| crystal | system | functional | calculated band gap [eV] |
|---|---|---|---|
| inverse perovskite Ba3PbO | fixed Ba3SnO cell | PBEsol+D3 | 0.0 |